According to PBEsol (partly with r2SCAN force constants) + T-matrix and Boltzmann transport, a vanadium-for-Al substitution in zincblende aluminum arsenide (neutral defect with 2 unpaired electrons, concentration 1 × 10²⁰ cm⁻³) (remark: the same calculation in r2SCAN missed its lab check; leaves out scattering by the defect's spin or reorientation) has a lattice thermal conductivity (LTC) at T = 200 K of 65.0 W/(m K), a lattice thermal conductivity (LTC) at T = 400 K of 34.1 W/(m K) and a lattice thermal conductivity (LTC) at T = 600 K of 22.5 W/(m K).
According to LAK on r2SCAN geometries, an O atom (bonded to 1 In and 3 Zn; 3.24 Å from the defect) at interstitial H (charge +1; as a hydroxyl; nearest metals Zn at 2.2 Å, Zn at 2.5 Å, Zn at 2.5 Å, In at 2.7 Å and Zn at 3.1 Å) in amorphous In-Ga-Zn oxide (In:Ga:Zn = 1:1:2) (remark: such values missed their lab check; a learned potential made the glass) has a C_Q(¹⁷O) of 0.86 MHz.
At the r²SCAN level, a regular Si-O bond near the interface of HfO2/SiO2 on Si0.75Ge0.25(001) strained to Si (0.5 Å into the amorphous SiO2 from interface 1, the upper (001) face of Si0.75Ge0.25 against SiO2, total charge 0, reaction: Si-O + H2O → Si-OH + H-O) (remark: one path at one site in one model; not checked against measurements) shows an activation energy of the forward reaction of 2.70 eV.
At the r²SCAN level, polar orthorhombic Hf0.5Zr0.5O2 whose cation sites are 6.25% Gd and 3.12% Si, with 1.56% of the O sites vacant to compensate (zero pressure, one Zr15Hf14Gd2SiO63 SQS) (remark: not checked against measurements) shows an a of 5.278 Å, a b-axis length of 5.075 Å and a c of 5.104 Å.
At the ωB97M(2)//PBE0-D3(BJ) level, the gas-phase reaction CH3CH2C(O)CHCHCCH → CHCCHCHCO + C2H5 shows a heat of reaction, ΔH, at 298 K of 325.0 kJ mol⁻¹.
At the r2SCAN+rVV10 level, CoCp2 adsorbed on amorphous SiO2 with 4.1 OH per nm² (0.69 intact molecules per nm²) (remark: one small patch, and a learned potential made the glass; the surface is metastable, as it has a lower form) shows a deformation energy of the substrate of 0.13 eV, an adsorbate distortion energy of 0.04 eV, an interaction energy of the strained adsorbate and surface in the distortion/interaction analysis of -1.05 eV and a nonlocal dispersion contribution to the adsorption energy of -0.50 eV.
According to ωB97M-V without VV10//ωB97X-D3(BJ), gaseous SnEtCl2 (name: dichloro(ethyl)tin) has a dipole moment of 3.67 D.
At the rev-vdW-DF2 level, the reaction Ru(cymene)(chd)(g) + 2 CH3CH(CH3)OH(g) → Ru(s) + C6H6(g) + 2 CH3C(CH3)O(g) + 5 C2H4(g) (chd: 1,3-cyclohexadiene, cymene: p-cymene) (remark: this method missed its lab check, putting depositions too far uphill) shows a ΔE_rxn (electronic) of 3.73 eV, a thermodynamic driving force as ΔG of reaction at 200 °C, each gas at 1 bar of -0.94 eV, a thermodynamic driving force as ΔG of reaction at 300 °C, each gas at 1 bar of -1.81 eV and a thermodynamic driving force as ΔG of reaction at 400 °C, each gas at 1 bar of -2.66 eV.
At the TASK on r2SCAN geometries level, Al-doped ZnO (P63mc, 1.39% of Zn sites substituted, 5.9×10²⁰ cm⁻³) (periodically repeated neutral dopants, lattice constants fixed at the undoped r2SCAN values, no SOC) (remark: the same calculation in HSE06 missed its lab check) shows a calculated bandgap shift of the undoped host with the same number of added electrons and a uniform compensating background of -0.029 eV, an increase in the absorption threshold energy on adding the same number of electrons to the undoped host in jellium of 0.857 eV, an optical effective mass for the same electron doping modelled by a uniform neutralising background instead of dopants of 0.397 m0 and a bare plasma energy of the jellium-doped host at the same electron density of 1.43 eV.
At the r2SCAN+rVV10//rev-vdW-DF2 level, the reaction I2* → 2 I* on Si-terminated NbSi2(10-12) (remark: the same calculation in rev-vdW-DF2 missed its lab check; the saddle is mainly another motion than the bond's breaking) shows a forward activation barrier from the adsorbed reactant of 0.04 eV and an apparent activation energy relative to the gas-phase reactant of -0.69 eV.
At the PBEsol on rescaled r2SCAN geometries level, a free-standing 0.76 nm thick (110) film of NiSi2 [Fm-3m] (4 atomic layers, 300 K, current along [001]) (remark: not checked against measurements) shows a ballistic conductance per unit width of 5.53 G₀/nm, a ballistic conductance per unit cross-sectional area of 0.562 ×10¹⁵ S/m², a ballistic conductance per unit area normalised by its bulk value of 1.02 and a σ/σ_bulk (same constant τ) of 0.817.
According to LAK on r2SCAN geometries, an O atom (bonded to 4 Zn; 2.34 Å from the defect) at an O vacancy (charge 0; the missing O was bonded to 4 Zn; nearest metals Zn at 1.5 Å, Zn at 1.6 Å, Zn at 2.3 Å, Zn at 2.4 Å and Zn at 3.6 Å) in a-GaZnO (Ga:Zn = 1:5) (remark: such values missed their lab check; a learned potential made the glass) has a C_Q(¹⁷O) of -2.18 MHz.